First-principles data

According to r²SCAN, the V_O–Sc_Hf complex in baddeleyite-type hafnium oxide (ground-state structure at each charge state q) (remark: not checked against measurements) has an Ω_rel at q = 0 of -1.1 Å3.

At the HSE06 level, the Si_Al–Sc_Al complex in wurtzite aluminum nitride [P63mc] (ground-state structure at each charge state q) (remark: not checked against measurements) shows an Ω_rel at q = 0 of 5.6 Å3, a slope of the defect formation energy versus biaxial strain in the (001) plane (tensile positive) for charge state 0 of -133 meV/%, a minimum ∂E_form/∂ε over orientations, uniaxial tension along [100] with lateral relaxation, charge state 0 of -54 meV/% and a dE_f/dε for uniaxial stress ∥ [100] (ε > 0 in tension, q = 0, max. over orientations) of -34 meV/%.

At the HSE06 level, the Si_Al–C_Al complex in α-alumina [R-3c] (ground-state structure at each charge state q) (remark: not checked against measurements) shows an Ω_rel at q = 0 of -3.2 Å3, a slope of the defect formation energy versus biaxial strain in the (001) plane (tensile positive) for charge state 0 of 170 meV/% and a slope of defect formation energy vs. axial tensile strain, uniaxial stress in the [100] direction, q = 0 of 60 meV/%.

According to DD-r²SCAN, the V_Si–S_C complex in 4H-silicon carbide (ground-state structure at each charge state q) (remark: the spin is unsure; not checked against measurements) has a V_rel (q = +1, EF = VBM) of 8.3 Å3, a defect relaxation volume in charge state +1 at EF = E_CBM of 8.8 Å3, a change in formation energy per unit tensile biaxial strain in the (001) plane for charge state +1 with the Fermi level at the valence band maximum of -234 meV/%, a strain derivative of the defect formation energy for uniaxial stress along [100] (tensile strain positive), charge state +1, EF at the VBM, minimum over defect orientations of -120 meV/% and a max ∂E_form/∂ε for [100] uniaxial stress, tension positive, maximum taken over orientations, charge state q = +1, εF = VBM of -80 meV/%.

At the r²SCAN level, the W_Hf–N_O complex in ordered Hf0.5Zr0.5O2 [Pc] (ordered alloy, lowest-energy configuration for each charge state) (remark: not checked against measurements) shows a V_rel (q = +1, EF = VBM) of -2.4 Å3, a defect relaxation volume in charge state +1 at EF = E_CBM of -0.3 Å3, a change in formation energy per unit tensile biaxial strain in the (001) plane for charge state +1 with the Fermi level at the valence band maximum of 28 meV/% and a slope of defect formation energy vs. tensile strain, uniaxial stress along [100], charge +1, Fermi level at the valence band edge of -28 meV/%.

At the HSE06 level, the Ca_Ga–Be_Ga complex in wurtzite gallium nitride (ground-state structure at each charge state q) (remark: the pair may not be bound; not checked against measurements) shows a V_rel (q = -2, EF = VBM) of 4.7 Å3, a defect relaxation volume in charge state -2 at EF = E_CBM of -7.5 Å3, a change in formation energy per unit tensile biaxial strain in the (001) plane for charge state -2 with the Fermi level at the valence band maximum of -93 meV/%, a strain derivative of the defect formation energy for uniaxial stress along [100] (tensile strain positive), charge state -2, EF at the VBM, minimum over defect orientations of -37 meV/% and a max ∂E_form/∂ε for [100] uniaxial stress, tension positive, maximum taken over orientations, charge state q = -2, εF = VBM of -20 meV/%.

According to r²SCAN, the Cl_i defect in cubic yttrium oxide [Ia-3] (in the lowest-energy configuration along its migration path) (remark: a rival form or path lies close; not checked against measurements) has a V_rel (q = +1, EF = VBM) of 19.4 Å3 and a defect relaxation volume in charge state +1 at EF = E_CBM of 23.7 Å3.

At the r²SCAN level, the In_Sn–Ga_Sn complex in cassiterite (tin dioxide) (ground-state structure at each charge state q) (remark: not checked against measurements) shows a V_rel (q = -1, EF = VBM) of 0.3 Å3 and a defect relaxation volume in charge state -1 at EF = E_CBM of -8.2 Å3.